* diamond (C), substitutional Na (NaC), q = 0, S = 3/2, approximately T$_d$ symmetry: r2SCAN on HSE06 geometries (remark: such values missed their lab check; not corrected for spin contamination; values under 150 MHz may be the supercell's) electron spin dipole-dipole part of the fine-structure parameter D 0.00 MHz, magnitude of the zero-field splitting parameter E (spin-spin contribution only) 0.00 MHz
* 4H-SiC, complex of a substitutional Mg impurity at the Si site and a substitutional P impurity at the Si site (MgSi–PSi), 4H, charge state +1, S = 1, kk configuration on the Si sublattice, approx. C1 symmetry: PBEsol on HSE06 geometries (remark: such values missed their lab check; not corrected for spin contamination) electron spin dipole-dipole part of the fine-structure parameter D 992 MHz, magnitude of the zero-field splitting parameter E (spin-spin contribution only) 265 MHz